Relaxed structures from a DFT study of these cases:
- the Σ51 (551)[1-10] symmetric tilt grain boundary in fcc Cu; pulled along its normal at 0 K with the lateral lattice held, 48-site bicrystal 2.5 Å across at its narrowest with boundaries 12 Å apart
- a perfect crystal of fcc Cu; pulled normal to (551) at 0 K with the lateral lattice held and no shear, in its smallest cell

They can include metastable forms, forms that only their symmetry keeps from distorting, and reference structures, such as a clean host or a free molecule. Many lattices were held, and may come from another functional. Learned potentials proposed many of the starting structures, and made any amorphous part.

A periodic cell (48 Cu atoms), relaxed in PBEsol with the lattice held, which leaves a tensile stress of 20.5 GPa along z:
48
Lattice="2.5238 0 0 1.2619 9.0118 0 0 0 29.6655" pbc="T T T"
Cu 2.512 0.411 1.318
Cu 1.252 5.421 1.336
Cu 1.25 2.658 2.336
Cu 2.513 7.453 2.651
Cu 2.514 4.781 3.617
Cu 2.515 0.667 3.867
Cu 1.251 6.842 4.912
Cu 1.253 2.782 5.013
Cu 2.513 8.937 6.095
Cu 2.515 4.834 6.278
Cu 2.515 2.062 7.269
Cu 1.253 6.931 7.543
Cu 1.254 4.159 8.534
Cu 1.255 0.056 8.716
Cu 2.516 6.211 9.799
Cu 2.517 2.151 9.901
Cu 1.256 8.326 10.945
Cu 1.255 4.214 11.195
Cu 1.255 1.541 12.162
Cu 2.52 6.335 12.477
Cu 2.516 3.573 13.476
Cu 1.256 8.583 13.495
Cu 1.256 1.541 14.823
Cu 1.255 5.505 14.822
Cu 1.255 8.583 16.149
Cu 2.516 3.573 16.168
Cu 2.519 6.335 17.167
Cu 1.254 1.542 17.483
Cu 1.255 4.215 18.449
Cu 1.254 8.327 18.698
Cu 2.518 2.152 19.745
Cu 2.514 6.212 19.845
Cu 1.255 0.056 20.927
Cu 1.253 4.16 21.111
Cu 1.252 6.932 22.102
Cu 2.515 2.062 22.375
Cu 2.514 4.834 23.367
Cu 2.512 8.938 23.549
Cu 1.253 2.781 24.631
Cu 1.25 6.842 24.733
Cu 2.514 0.668 25.778
Cu 2.513 4.78 26.028
Cu 2.513 7.452 26.994
Cu 1.25 2.658 27.31
Cu 2.512 0.41 28.329
Cu 1.251 5.42 28.311
Cu 2.513 3.489 29.657
Cu 2.512 7.453 29.657

A periodic cell (48 Cu atoms), relaxed in PBEsol with the lattice held, which leaves a tensile stress of 21.3 GPa along z:
48
Lattice="2.5238 0 0 1.2619 9.0118 0 0 0 30.0333" pbc="T T T"
Cu 2.515 0.33 1.343
Cu 1.253 5.36 1.356
Cu 1.252 2.602 2.376
Cu 2.514 7.38 2.679
Cu 2.515 4.739 3.668
Cu 2.514 0.605 3.908
Cu 1.253 6.824 4.97
Cu 1.253 2.729 5.076
Cu 2.513 8.934 6.173
Cu 2.514 4.799 6.346
Cu 2.516 2.07 7.371
Cu 1.253 6.912 7.618
Cu 1.254 4.186 8.643
Cu 1.256 0.048 8.816
Cu 2.517 6.254 9.914
Cu 2.518 2.16 10.018
Cu 1.255 8.378 11.082
Cu 1.256 4.243 11.32
Cu 1.256 1.606 12.31
Cu 2.518 6.379 12.612
Cu 2.518 3.626 13.633
Cu 1.258 8.66 13.646
Cu 1.259 1.595 15.003
Cu 1.258 5.515 15.008
Cu 2.519 3.62 16.375
Cu 1.259 8.658 16.361
Cu 2.519 6.381 17.395
Cu 1.257 1.603 17.698
Cu 1.256 4.241 18.688
Cu 1.257 8.374 18.925
Cu 2.518 2.159 19.99
Cu 2.519 6.252 20.094
Cu 1.256 0.049 21.191
Cu 1.256 4.184 21.365
Cu 1.255 6.913 22.388
Cu 2.517 2.071 22.636
Cu 2.515 4.801 23.659
Cu 2.515 8.934 23.831
Cu 1.255 2.733 24.93
Cu 1.252 6.827 25.034
Cu 2.516 0.608 26.098
Cu 2.515 4.741 26.337
Cu 2.514 7.379 27.328
Cu 1.254 2.6 27.628
Cu 2.514 0.33 28.662
Cu 1.253 5.362 28.65
Cu 2.515 3.466 30.019
Cu 2.514 7.392 30.019

A periodic cell (48 Cu atoms), relaxed in PBEsol with the lattice held, which leaves a tensile stress of 21.5 GPa along z:
48
Lattice="2.5238 0 0 1.2619 9.0118 0 0 0 30.2171" pbc="T T T"
Cu 2.514 0.277 1.377
Cu 1.253 5.353 1.38
Cu 1.252 2.581 2.424
Cu 2.513 7.348 2.712
Cu 2.515 4.726 3.702
Cu 2.514 0.585 3.938
Cu 1.252 6.815 5.013
Cu 1.253 2.711 5.118
Cu 2.514 8.93 6.218
Cu 2.515 4.783 6.389
Cu 2.517 2.073 7.421
Cu 1.254 6.906 7.662
Cu 1.256 4.19 8.696
Cu 1.257 0.045 8.866
Cu 2.518 6.262 9.967
Cu 2.519 2.159 10.071
Cu 1.258 8.388 11.147
Cu 1.256 4.249 11.38
Cu 1.258 1.631 12.375
Cu 2.519 6.399 12.663
Cu 2.519 3.622 13.706
Cu 1.258 8.698 13.711
Cu 1.257 1.609 15.098
Cu 1.257 5.475 15.098
Cu 2.518 3.626 16.491
Cu 1.256 8.702 16.487
Cu 2.518 6.397 17.531
Cu 1.256 1.631 17.82
Cu 1.254 4.253 18.814
Cu 1.257 8.39 19.047
Cu 2.517 2.164 20.123
Cu 2.517 6.266 20.227
Cu 1.256 0.046 21.325
Cu 1.255 4.194 21.499
Cu 1.253 6.91 22.532
Cu 2.516 2.075 22.771
Cu 2.514 4.789 23.803
Cu 2.514 8.938 23.976
Cu 1.252 2.716 25.075
Cu 1.252 6.82 25.179
Cu 2.513 0.59 26.257
Cu 2.514 4.731 26.488
Cu 2.512 7.352 27.482
Cu 1.252 2.581 27.771
Cu 2.514 0.281 28.819
Cu 1.252 5.359 28.811
Cu 2.513 3.505 30.199
Cu 2.512 7.369 30.206

A periodic cell (48 Cu atoms), relaxed in RPBE with the lattice held, which leaves a tensile stress of 0.3 GPa along z:
48
Lattice="2.6022 0 0 1.3011 9.2917 0 0 0 25.2783" pbc="T T T"
Cu 2.604 4.711 0.001
Cu 2.603 8.468 0.003
Cu 2.592 1.096 1.182
Cu 1.3 6.646 1.315
Cu 1.296 3.191 1.775
Cu 2.596 8.652 2.536
Cu 2.599 5.09 2.878
Cu 2.601 1.491 3.561
Cu 1.297 7.033 4
Cu 1.299 3.496 4.477
Cu 2.6 9.083 5.052
Cu 2.599 5.444 5.547
Cu 2.599 1.845 6.07
Cu 1.298 7.435 6.575
Cu 1.297 3.836 7.099
Cu 1.298 0.197 7.593
Cu 2.598 5.785 8.168
Cu 2.597 2.247 8.646
Cu 1.296 7.79 9.085
Cu 1.295 4.19 9.766
Cu 1.295 0.629 10.111
Cu 2.595 6.09 10.866
Cu 2.596 2.635 11.331
Cu 1.293 8.184 11.464
Cu 1.295 0.813 12.643
Cu 1.295 4.572 12.643
Cu 1.301 8.183 13.82
Cu 2.598 2.635 13.955
Cu 2.6 6.089 14.42
Cu 1.301 0.628 15.174
Cu 1.299 4.19 15.519
Cu 1.3 7.79 16.199
Cu 2.602 2.247 16.639
Cu 2.601 5.786 17.118
Cu 1.301 0.198 17.691
Cu 1.301 3.837 18.186
Cu 1.301 7.437 18.709
Cu 2.602 1.846 19.215
Cu 2.603 5.446 19.738
Cu 2.601 9.085 20.233
Cu 1.301 3.497 20.807
Cu 1.303 7.037 21.286
Cu 2.602 1.492 21.726
Cu 2.605 5.092 22.405
Cu 2.607 8.656 22.75
Cu 1.307 3.193 23.504
Cu 1.304 6.648 23.969
Cu 2.612 1.1 24.105

A periodic cell (48 Cu atoms), relaxed in RPBE with the lattice held, which leaves a tensile stress of 4.6 GPa along z:
48
Lattice="2.6022 0 0 1.3011 9.2917 0 0 0 26.0367" pbc="T T T"
Cu 2.604 4.637 0.003
Cu 2.603 8.441 0.004
Cu 2.605 1.087 1.211
Cu 1.303 6.593 1.344
Cu 1.302 3.191 1.9
Cu 2.603 8.622 2.598
Cu 2.602 5.101 3.012
Cu 2.6 1.47 3.651
Cu 1.3 7.043 4.146
Cu 1.299 3.487 4.631
Cu 2.6 9.08 5.2
Cu 2.601 5.451 5.725
Cu 2.6 1.834 6.235
Cu 1.299 7.45 6.791
Cu 1.298 3.833 7.301
Cu 1.299 0.204 7.826
Cu 2.599 5.796 8.395
Cu 2.599 2.242 8.881
Cu 1.298 7.814 9.375
Cu 1.297 4.182 10.015
Cu 1.297 0.661 10.427
Cu 2.598 6.095 11.125
Cu 2.596 2.69 11.682
Cu 1.297 8.198 11.816
Cu 1.294 0.843 13.022
Cu 1.292 4.645 13.021
Cu 1.293 8.197 14.229
Cu 2.594 2.69 14.362
Cu 2.595 6.094 14.918
Cu 1.295 0.662 15.617
Cu 1.295 4.182 16.03
Cu 1.297 7.814 16.669
Cu 2.597 2.241 17.164
Cu 2.598 5.796 17.648
Cu 1.297 0.203 18.219
Cu 1.297 3.832 18.743
Cu 1.297 7.45 19.254
Cu 2.598 1.833 19.809
Cu 2.598 5.451 20.32
Cu 2.598 9.08 20.844
Cu 1.297 3.487 21.413
Cu 1.297 7.042 21.899
Cu 2.598 1.469 22.393
Cu 2.599 5.101 23.033
Cu 2.598 8.621 23.446
Cu 1.298 3.188 24.143
Cu 1.301 6.593 24.7
Cu 2.597 1.085 24.833

A periodic cell (48 Cu atoms), relaxed in RPBE with the lattice held, which leaves a tensile stress of 7.9 GPa along z:
48
Lattice="2.6022 0 0 1.3011 9.2917 0 0 0 26.795" pbc="T T T"
Cu 2.607 4.56 0.001
Cu 2.607 8.402 0.002
Cu 2.606 1.062 1.238
Cu 1.306 6.527 1.365
Cu 1.303 3.18 2.007
Cu 2.604 8.579 2.657
Cu 2.604 5.106 3.14
Cu 2.601 1.442 3.737
Cu 1.301 7.047 4.291
Cu 1.3 3.471 4.774
Cu 2.6 9.077 5.346
Cu 2.601 5.45 5.898
Cu 2.599 1.822 6.403
Cu 1.299 7.459 6.996
Cu 1.298 3.832 7.501
Cu 1.3 0.203 8.054
Cu 2.6 5.811 8.626
Cu 2.6 2.233 9.107
Cu 1.3 7.84 9.663
Cu 1.298 4.174 10.259
Cu 1.297 0.705 10.744
Cu 2.598 6.101 11.394
Cu 2.597 2.751 12.033
Cu 1.295 8.219 12.161
Cu 1.296 0.877 13.398
Cu 1.296 4.721 13.395
Cu 1.301 8.218 14.636
Cu 2.6 2.752 14.761
Cu 2.601 6.101 15.403
Cu 1.301 0.705 16.052
Cu 1.302 4.173 16.537
Cu 1.302 7.84 17.134
Cu 2.604 2.234 17.689
Cu 2.604 5.808 18.169
Cu 1.303 0.204 18.744
Cu 1.303 3.83 19.296
Cu 1.305 7.457 19.799
Cu 2.605 1.821 20.395
Cu 2.606 5.448 20.899
Cu 2.605 9.074 21.45
Cu 1.305 3.469 22.024
Cu 1.306 7.046 22.505
Cu 2.606 1.44 23.059
Cu 2.606 5.105 23.658
Cu 2.609 8.575 24.14
Cu 1.307 3.175 24.79
Cu 1.306 6.526 25.432
Cu 2.609 1.059 25.558

A periodic cell (48 Cu atoms), relaxed in RPBE with the lattice held, which leaves a tensile stress of 10.6 GPa along z:
48
Lattice="2.6022 0 0 1.3011 9.2917 0 0 0 27.5534" pbc="T T T"
Cu 2.603 4.484 0.002
Cu 2.604 8.361 -0.002
Cu 2.605 1.029 1.27
Cu 1.302 6.457 1.379
Cu 1.304 3.164 2.107
Cu 2.603 8.52 2.711
Cu 2.604 5.116 3.263
Cu 2.603 1.407 3.823
Cu 1.302 7.054 4.447
Cu 1.301 3.453 4.907
Cu 2.602 9.081 5.502
Cu 2.602 5.443 6.07
Cu 2.602 1.824 6.576
Cu 1.301 7.461 7.2
Cu 1.3 3.841 7.707
Cu 1.299 0.204 8.275
Cu 2.601 5.832 8.869
Cu 2.6 2.232 9.33
Cu 1.299 7.879 9.952
Cu 1.298 4.17 10.513
Cu 1.298 0.765 11.065
Cu 2.598 6.121 11.669
Cu 2.6 2.829 12.398
Cu 1.297 8.255 12.505
Cu 1.297 0.923 13.777
Cu 1.299 4.803 13.772
Cu 1.297 8.255 15.047
Cu 2.599 2.83 15.158
Cu 2.598 6.117 15.879
Cu 1.298 0.765 16.487
Cu 1.299 4.171 17.043
Cu 1.3 7.878 17.599
Cu 2.6 2.231 18.222
Cu 2.601 5.833 18.685
Cu 1.3 0.204 19.277
Cu 1.299 3.841 19.847
Cu 1.302 7.461 20.353
Cu 2.601 1.824 20.976
Cu 2.602 5.445 21.484
Cu 2.602 9.081 22.052
Cu 1.302 3.453 22.644
Cu 1.302 7.055 23.108
Cu 2.604 1.408 23.731
Cu 2.605 5.114 24.287
Cu 2.604 8.523 24.842
Cu 1.303 3.168 25.45
Cu 1.303 6.454 26.172
Cu 2.605 1.032 26.284

A periodic cell (48 Cu atoms), relaxed in RPBE with the lattice held, which leaves a tensile stress of 12.6 GPa along z:
48
Lattice="2.6022 0 0 1.3011 9.2917 0 0 0 28.3117" pbc="T T T"
Cu 2.6 8.312 -0.001
Cu 2.6 0.984 1.307
Cu 1.298 6.369 1.383
Cu 1.299 3.147 2.206
Cu 2.599 8.438 2.755
Cu 2.6 5.132 3.384
Cu 2.6 1.353 3.905
Cu 1.298 7.07 4.612
Cu 1.298 3.424 5.019
Cu 2.599 9.098 5.678
Cu 2.6 5.422 6.226
Cu 2.598 1.85 6.76
Cu 1.298 7.444 7.392
Cu 1.295 3.87 7.927
Cu 1.297 0.196 8.474
Cu 2.597 5.869 9.132
Cu 2.597 2.223 9.543
Cu 1.295 7.94 10.247
Cu 1.295 4.162 10.768
Cu 1.296 0.853 11.396
Cu 2.595 6.146 11.946
Cu 2.597 2.923 12.768
Cu 1.294 8.308 12.844
Cu 1.294 0.98 14.155
Cu 1.297 4.895 14.153
Cu 2.597 2.922 15.54
Cu 1.293 8.307 15.463
Cu 2.594 6.144 16.363
Cu 1.295 0.852 16.911
Cu 1.295 4.161 17.541
Cu 1.295 7.938 18.059
Cu 2.596 2.221 18.766
Cu 2.597 5.868 19.176
Cu 1.296 0.194 19.831
Cu 1.296 3.869 20.381
Cu 1.298 7.443 20.915
Cu 2.597 1.846 21.547
Cu 2.599 5.421 22.082
Cu 2.599 9.096 22.631
Cu 1.298 3.422 23.288
Cu 1.298 7.069 23.698
Cu 2.6 1.351 24.402
Cu 2.599 5.128 24.924
Cu 2.599 8.439 25.552
Cu 1.299 3.144 26.1
Cu 1.298 6.37 26.923
Cu 2.601 0.983 27.001
Cu 2.598 4.397 28.309

A periodic cell (48 Cu atoms), relaxed in RPBE with the lattice held, which leaves a tensile stress of 13.7 GPa along z:
48
Lattice="2.6022 0 0 1.3011 9.2917 0 0 0 29.0701" pbc="T T T"
Cu 2.603 0.887 1.347
Cu 1.303 6.207 1.358
Cu 1.301 3.099 2.299
Cu 2.603 8.265 2.756
Cu 2.602 5.151 3.499
Cu 2.603 1.225 3.965
Cu 1.3 7.104 4.791
Cu 1.302 3.337 5.067
Cu 2.601 9.136 5.902
Cu 2.601 5.337 6.326
Cu 2.6 1.929 6.974
Cu 1.299 7.365 7.559
Cu 1.297 3.957 8.205
Cu 1.299 0.16 8.635
Cu 2.597 5.957 9.463
Cu 2.597 2.194 9.745
Cu 1.296 8.065 10.568
Cu 1.294 4.145 11.03
Cu 1.293 1.013 11.771
Cu 2.595 6.194 12.233
Cu 2.592 3.073 13.162
Cu 1.292 8.398 13.189
Cu 1.29 1.077 14.536
Cu 1.292 5.05 14.537
Cu 2.591 3.071 15.914
Cu 1.29 8.393 15.878
Cu 2.593 6.19 16.836
Cu 1.291 1.006 17.297
Cu 1.292 4.145 18.043
Cu 1.294 8.059 18.499
Cu 2.594 2.186 19.321
Cu 2.593 5.953 19.611
Cu 1.295 0.152 20.431
Cu 1.294 3.949 20.865
Cu 1.296 7.365 21.514
Cu 2.597 1.916 22.088
Cu 2.598 5.335 22.738
Cu 2.598 9.13 23.173
Cu 1.298 3.331 23.987
Cu 1.298 7.095 24.287
Cu 2.6 1.227 25.102
Cu 2.601 5.134 25.557
Cu 2.602 8.294 26.298
Cu 1.3 3.093 26.762
Cu 2.603 0.898 27.726
Cu 1.302 6.233 27.674
Cu 2.602 4.246 29.03
Cu 2.604 8.214 29.065

A periodic cell (48 Cu atoms), relaxed in RPBE with the lattice held, which leaves a tensile stress of 14.0 GPa along z:
48
Lattice="2.6022 0 0 1.3011 9.2917 0 0 0 29.8284" pbc="T T T"
Cu 2.608 0.633 1.349
Cu 1.307 5.861 1.355
Cu 1.305 2.917 2.342
Cu 2.61 7.933 2.721
Cu 2.607 5.057 3.62
Cu 2.609 0.939 3.951
Cu 1.305 7.094 4.944
Cu 1.309 3.084 5.077
Cu 2.607 9.194 6.112
Cu 2.609 5.131 6.363
Cu 2.607 2.06 7.257
Cu 1.306 7.232 7.646
Cu 1.304 4.16 8.54
Cu 1.308 0.099 8.794
Cu 2.606 6.21 9.827
Cu 2.607 2.198 9.96
Cu 1.306 8.355 10.954
Cu 1.303 4.236 11.284
Cu 1.301 1.353 12.182
Cu 2.604 6.374 12.563
Cu 2.603 3.427 13.547
Cu 1.298 8.653 13.559
Cu 1.302 1.364 14.91
Cu 1.299 5.413 14.92
Cu 2.602 3.417 16.279
Cu 1.298 8.646 16.255
Cu 2.603 6.377 17.255
Cu 1.301 1.342 17.637
Cu 1.303 4.243 18.537
Cu 1.305 8.357 18.86
Cu 2.604 2.198 19.853
Cu 2.605 6.216 19.994
Cu 1.305 0.097 21.024
Cu 1.304 4.161 21.277
Cu 1.305 7.234 22.176
Cu 2.608 2.058 22.555
Cu 2.611 5.131 23.454
Cu 2.607 9.195 23.707
Cu 1.31 3.076 24.737
Cu 1.304 7.093 24.877
Cu 2.611 0.934 25.872
Cu 2.608 5.049 26.193
Cu 2.61 7.952 27.095
Cu 1.304 2.916 27.476
Cu 1.307 5.877 28.45
Cu 2.606 0.643 28.481
Cu 2.61 3.88 29.805
Cu 2.606 7.927 29.823

A periodic cell (48 Cu atoms), relaxed in RPBE with the lattice held, which leaves a tensile stress of 14.9 GPa along z:
48
Lattice="2.6022 0 0 1.3011 9.2917 0 0 0 30.5868" pbc="T T T"
Cu 2.6 0.398 1.386
Cu 1.3 5.633 1.385
Cu 1.3 2.746 2.429
Cu 2.601 7.686 2.751
Cu 2.602 4.954 3.734
Cu 2.602 0.736 4.002
Cu 1.301 7.064 5.076
Cu 1.302 2.91 5.18
Cu 2.605 9.215 6.289
Cu 2.604 5.006 6.482
Cu 2.605 2.134 7.493
Cu 1.305 7.166 7.784
Cu 1.306 4.292 8.798
Cu 1.308 0.081 8.991
Cu 2.609 6.391 10.098
Cu 2.607 2.235 10.2
Cu 1.308 8.564 11.276
Cu 1.308 4.344 11.545
Cu 1.308 1.614 12.526
Cu 2.61 6.554 12.849
Cu 2.609 3.663 13.894
Cu 1.31 8.902 13.89
Cu 1.309 1.583 15.288
Cu 1.308 5.593 15.303
Cu 2.608 3.653 16.687
Cu 1.308 8.894 16.68
Cu 2.609 6.551 17.718
Cu 1.308 1.602 18.051
Cu 1.307 4.344 19.032
Cu 1.309 8.563 19.294
Cu 2.608 2.235 20.372
Cu 2.607 6.391 20.473
Cu 1.306 0.079 21.581
Cu 1.304 4.292 21.775
Cu 1.303 7.163 22.787
Cu 2.604 2.132 23.078
Cu 2.602 5.005 24.09
Cu 2.603 9.218 24.284
Cu 1.301 2.904 25.392
Cu 1.3 7.062 25.493
Cu 2.602 0.732 26.571
Cu 2.601 4.953 26.834
Cu 2.599 7.695 27.815
Cu 1.301 2.744 28.147
Cu 2.598 0.405 29.184
Cu 1.299 5.643 29.178
Cu 2.601 3.701 30.565
Cu 2.599 7.713 30.576

A periodic cell (48 Cu atoms), relaxed in RPBE with the lattice held, which leaves a tensile stress of 15.2 GPa along z:
48
Lattice="2.6022 0 0 1.3011 9.2917 0 0 0 30.7764" pbc="T T T"
Cu 2.596 7.702 -0.003
Cu 2.596 0.377 1.409
Cu 1.296 5.628 1.408
Cu 1.296 2.734 2.466
Cu 2.599 7.672 2.777
Cu 2.597 4.944 3.771
Cu 2.597 0.714 4.03
Cu 1.297 7.066 5.112
Cu 1.297 2.894 5.223
Cu 2.601 9.227 6.333
Cu 2.6 5.006 6.523
Cu 2.6 2.139 7.552
Cu 1.298 7.169 7.827
Cu 1.3 4.309 8.855
Cu 1.299 0.086 9.045
Cu 2.602 6.417 10.155
Cu 2.606 2.245 10.266
Cu 1.303 8.6 11.346
Cu 1.303 4.367 11.609
Cu 1.306 1.641 12.6
Cu 2.605 6.586 12.909
Cu 2.606 3.674 13.971
Cu 1.306 8.939 13.964
Cu 1.305 1.607 15.383
Cu 1.305 5.583 15.386
Cu 2.606 3.677 16.798
Cu 1.305 8.937 16.805
Cu 2.606 6.575 17.855
Cu 1.304 1.643 18.167
Cu 1.303 4.352 19.162
Cu 1.306 8.582 19.424
Cu 2.605 2.234 20.505
Cu 2.606 6.404 20.611
Cu 1.305 0.077 21.727
Cu 1.303 4.299 21.918
Cu 1.302 7.158 22.945
Cu 2.604 2.135 23.219
Cu 2.601 4.991 24.25
Cu 2.602 9.213 24.438
Cu 1.302 2.886 25.55
Cu 1.3 7.055 25.658
Cu 2.6 0.704 26.74
Cu 2.603 4.936 27.002
Cu 2.6 7.673 27.99
Cu 1.299 2.719 28.31
Cu 2.597 0.373 29.361
Cu 1.297 5.633 29.361
Cu 2.598 3.717 30.767

A periodic cell (1 Cu atom), relaxed in r2SCAN with the lattice held, which leaves a tensile stress of 0.9 GPa along z:
1
Lattice="-2.5334 0 0 1.2667 1.9511 1.0034 0 -0.3548 -2.5085" pbc="T T T"
Cu 0 0 0

A periodic cell (1 Cu atom), relaxed in r2SCAN with the lattice held, which leaves a tensile stress of 7.2 GPa along z:
1
Lattice="-2.5334 0 0 1.2667 1.9511 1.0335 0 -0.3548 -2.5837" pbc="T T T"
Cu 0 0 0

A periodic cell (1 Cu atom), relaxed in r2SCAN with the lattice held, which leaves a tensile stress of 12.1 GPa along z:
1
Lattice="-2.5334 0 0 1.2667 1.9511 1.0636 0 -0.3548 -2.659" pbc="T T T"
Cu 0 0 0

A periodic cell (1 Cu atom), relaxed in r2SCAN with the lattice held, which leaves a tensile stress of 15.9 GPa along z:
1
Lattice="-2.5334 0 0 1.2667 1.9511 1.0937 0 -0.3548 -2.7342" pbc="T T T"
Cu 0 0 0

A periodic cell (1 Cu atom), relaxed in r2SCAN with the lattice held, which leaves a tensile stress of 18.6 GPa along z:
1
Lattice="-2.5334 0 0 1.2667 1.9511 1.1238 0 -0.3548 -2.8095" pbc="T T T"
Cu 0 0 0

A periodic cell (1 Cu atom), relaxed in r2SCAN with the lattice held, which leaves a tensile stress of 20.2 GPa along z:
1
Lattice="-2.5334 0 0 1.2667 1.9511 1.1539 0 -0.3548 -2.8847" pbc="T T T"
Cu 0 0 0

A periodic cell (1 Cu atom), relaxed in r2SCAN with the lattice held, which leaves a tensile stress of 21.3 GPa along z:
1
Lattice="-2.5334 0 0 1.2667 1.9511 1.184 0 -0.3548 -2.96" pbc="T T T"
Cu 0 0 0

A periodic cell (1 Cu atom), relaxed in r2SCAN with the lattice held, which leaves a tensile stress of 22.1 GPa along z:
1
Lattice="-2.5334 0 0 1.2667 1.9511 1.2141 0 -0.3548 -3.0352" pbc="T T T"
Cu 0 0 0

A periodic cell (1 Cu atom), relaxed in r2SCAN with the lattice held, which leaves a tensile stress of 22.6 GPa along z:
1
Lattice="-2.5334 0 0 1.2667 1.9511 1.2442 0 -0.3548 -3.1105" pbc="T T T"
Cu 0 0 0

A periodic cell (1 Cu atom), relaxed in r2SCAN with the lattice held, which leaves a tensile stress of 22.7 GPa along z:
1
Lattice="-2.5334 0 0 1.2667 1.9511 1.2743 0 -0.3548 -3.1858" pbc="T T T"
Cu 0 0 0

A periodic cell (1 Cu atom), relaxed in r2SCAN with the lattice held, which leaves a tensile stress of 22.6 GPa along z:
1
Lattice="-2.5334 0 0 1.2667 1.9511 1.3044 0 -0.3548 -3.261" pbc="T T T"
Cu 0 0 0

A periodic cell (1 Cu atom), relaxed in r2SCAN with the lattice held, which leaves a tensile stress of 22.5 GPa along z:
1
Lattice="-2.5334 0 0 1.2667 1.9511 1.3345 0 -0.3548 -3.3363" pbc="T T T"
Cu 0 0 0
